Q: What does r²SCAN give for slip by 1/2[1-10] on (110) in ZrN in Fm-3m (under 3% compressive strain along the plane's normal, counting the work against that constant stress)?
A: The slip vector length is 3.243 Å.

Task: estimate the r²SCAN result for glide on (111) with slip vector 1/2[1-10] in GaSb in F-43m, no. 216 (shuffle set).
Answer: slip vector length 4.336 Å

Task: estimate the r²SCAN result for glide on (111) with slip vector 1/2[1-10] in GaAs in F-43m, no. 216 (shuffle set, 3% compressive strain normal to the slip plane, including work against the constant normal stress).
Answer: slip vector length 4.008 Å

Q: What does r²SCAN give for glide on (0001) with slip vector 1/3[1-100] in AlN in P63mc, no. 186 (glide set, ε_∥ = −2% (biaxial, in the slip plane, tension positive))?
A: The slip vector length is 1.758 Å.

Task: estimate the r²SCAN result for glide on (0001) with slip vector 1/3[1-100] in ZnO in P63mc, no. 186 (glide set, ε_∥ = −2% (biaxial, in the slip plane, tension positive)).
Answer: slip vector length 1.831 Å

Task: estimate the r²SCAN result for glide on (111) with slip vector 1/6[11-2] in BN in F-43m, no. 216 (glide set, 3% normal extension of the slip plane, enthalpy-type fault energy at the fixed normal stress this strain produces).
Answer: slip vector length 1.474 Å

Task: estimate the r²SCAN result for [010](001) slip in NiSi in Pnma, no. 62 (glide-plane interlayer distance 0.93 Å, b the shortest and c the longest cell axis).
Answer: slip vector length 3.345 Å

Q: What does r²SCAN give for slip by 1/3[01-1-1] on (01-12) in Ga2O3 in R-3c (between atomic planes 1.43 Å apart)?
A: The slip vector length is 5.326 Å.

Q: What does r²SCAN give for [001](100) slip in Nb in Im-3m, no. 229?
A: The slip vector length is 3.304 Å.

Q: What does r²SCAN give for slip by 1/3[2-1-10] on (0001) in SiC in P63mc (in the shuffle set)?
A: The slip vector length is 3.075 Å.

Q: What does r²SCAN give for slip by [0001] on (10-10) in InAs in P63mc (between atomic planes 2.49 Å apart)?
A: The slip vector length is 7.084 Å.

Task: estimate the r²SCAN result for glide on (111) with slip vector 1/6[11-2] in AlAs in F-43m, no. 216 (glide set, 3% normal extension of the slip plane, enthalpy-type fault energy at the fixed normal stress this strain produces).
Answer: slip vector length 2.318 Å

Q: What does r²SCAN give for glide on (10-10) with slip vector 1/3[-12-10] in Re in P63/mmc, no. 194 (3% out-of-plane compression, with work against the resulting constant stress counted in the energy)?
A: The slip vector length is 2.759 Å.

Task: estimate the r²SCAN result for glide on (111) with slip vector 1/2[1-10] in ZnTe in F-43m, no. 216 (shuffle plane, n-type with a carrier density of 2×10²⁰ cm⁻³).
Answer: slip vector length 4.324 Å

Task: estimate the r²SCAN result for slip by 1/3[-12-10] on (10-10) in Ti in P63/mmc (under 3% tensile strain along the plane's normal, counting the work against that constant stress).
Answer: slip vector length 2.936 Å

Task: estimate the r²SCAN result for slip by 1/2[110] on (001) in PtAl2 in Fm-3m (between atomic planes 1.48 Å apart).
Answer: slip vector length 4.176 Å

Q: What does r²SCAN give for [010](101) slip in TiGe2 in Fddd, no. 70 (glide-plane interlayer distance 1.03 Å, b the shortest and c the longest cell axis)?
A: The slip vector length is 5.033 Å.

Task: estimate the r²SCAN result for [110](001) slip in SnO2 in P42/mnm, no. 136 (interlayer distance across the slip plane: 1.60 Å).
Answer: slip vector length 6.731 Å

Task: estimate the r²SCAN result for glide on (0001) with slip vector 1/3[1-100] in Zr in P63/mmc, no. 194 (ε_⊥ = +3% (tension positive), energies as enthalpies at the resulting constant normal stress).
Answer: slip vector length 1.873 Å

Task: estimate the r²SCAN result for glide on (01-11) with slip vector 1/3[2-1-10] in WC in P-6m2, no. 187.
Answer: slip vector length 2.913 Å

Q: What does r²SCAN give for [010](001) slip in PdSi in Pnma, no. 62 (glide-plane interlayer distance 0.88 Å, b the shortest and c the longest cell axis)?
A: The slip vector length is 3.446 Å.

Task: estimate the r²SCAN result for glide on (110) with slip vector 1/2[1-11] in RuSi in Pm-3m, no. 221.
Answer: slip vector length 2.523 Å

Task: estimate the r²SCAN result for glide on (001) with slip vector 1/2[110] in Pb in Fm-3m, no. 225.
Answer: slip vector length 3.532 Å

Task: estimate the r²SCAN result for glide on (111) with slip vector 1/6[11-2] in ZnS in F-43m, no. 216 (glide set, ε_∥ = −2% (biaxial, in the slip plane, tension positive)).
Answer: slip vector length 2.157 Å